Calculated properties

Dy12Ge5S28 (space group P1); hybrid DFT (HSE06) (remark: 4f levels left out); calculated energy gap 1.91 eV
CuSr (space group #221); r2SCAN+rVV10; calculated energy gap 0.00 eV